Simulation summary

r²SCAN gives monoclinic CaCuSi<sub>2</sub> in #11 a V/N of 17.6 Å³ per atom.

DD-RSH-CAM with spin-orbit coupling gives tetragonal Ba<sub>2</sub>ZnN<sub>2</sub> in #139 a computed VBM–CBM gap of 1.59 eV.

an optimally tuned hybrid (PBE-based, with a spin-orbit correction) predicts that monoclinic Sr<sub>2</sub>LaGa<sub>11</sub>O<sub>20</sub> in #8 has an excess of the minimum direct energy gap over E<sub>g</sub> as predicted by the optimally tuned hybrid of 0.04 eV.

r2SCAN+rVV10 gives tetragonal (XeF<sub>2</sub>)<sub>8</sub>(PF<sub>5</sub>)(IF<sub>5</sub>)<sub>7</sub> in #79 a ΔE<sub>f</sub> of -1.51 eV/atom.